r2SCAN+D3(BJ) predicts that RhSeSO8 in Cm, #8 has a R(589 nm) of 11.91 %, an index of refraction n for 589 nm light of 2.040, an imaginary part of the refractive index at 589 nm of 0.144, an index of refraction n for 193 nm light of 1.449 and an imaginary part of the refractive index at 193 nm of 0.794. AM05 predicts that K2In in P6/mmm, #191 has an elastic stiffness constant C13 of 3.87 GPa, an elastic stiffness constant C33 of 16.92 GPa, an elastic stiffness constant C44 of 2.49 GPa, a ν_VRH of 0.319, a polycrystalline longitudinal elastic wave velocity v_l of 2.465 km/s and a polycrystalline shear wave velocity of 1.270 km/s. MACE-MPA-0 (machine-learned potential) gives Ti3VAl2N2 in P-3m1, #164 (17% unlike-species pairs, P-3m1 ordering) a heat of formation of -1.08 eV per atom. PBEsol predicts that ordered In0.5Ga0.5As in P3m1, #156 (+2.4% (10-10) biaxial strain) has a cell volume per atom of 26.3 A^3/atom. PBEsol predicts that ordered Sn0.5Ge0.5Sc2Se4 in R3m, #160 has a crystal density of 4.603 g/cm³, a ⟨d_NN⟩ of 2.610 angstrom, a lattice parameter a of 7.804 angstrom, a c-axis lattice parameter of 20.58 angstrom and a first-shell ⟨d⟩ at the Sc site of 2.675 angstrom. LDA gives ordered Ba0.5Sr0.5PbSe2 in P2/m, #10 a cell volume per atom of 29.6 A^3/atom. PBEsol predicts that Ta3ZnN in Cmcm, #63 (pressure: 6 GPa) has a density of states N(E) averaged over approximately E_F ± 0.2 eV of 0.387 states/eV per atom. rev-vdW-DF2 predicts that N in P63/mmc (at 1 GPa) (remark: doubtful) has a hole effective mass m_h* harmonically averaged over directions of 2.696 m0. r2SCAN predicts that Ta5Rh in Cmmm, #65 has a maximum first-shell Ta–neighbour separation r_max of 3.277 angstrom. PBEsol predicts that NiIr2Si2 in P-3m1, #164 (using the RuIr2Si2 cell parameters) has a theoretical energy gap of 0.00 eV. r2SCAN predicts that ZnTiP2O8 in C2/m, #12 has a crystal density of 3.716 g/cm³, a ⟨d_NN⟩ of 1.589 angstrom, a lattice parameter a of 7.908 angstrom, a cell parameter along the b axis of 5.248 angstrom, a c-axis lattice parameter of 6.545 angstrom and a conventional unit-cell parameter β of 94.15 degrees. optB88-vdW gives LaTlS2 in R-3m, #166 a hole effective mass m_h* harmonically averaged over directions of 0.392 m0, a shear modulus (VRH average) of 23.10 GPa, a Young's modulus E in the Hill approximation of 59.08 GPa, an elastic stiffness constant C11 of 81.18 GPa and an elastic stiffness constant C12 of 26.99 GPa.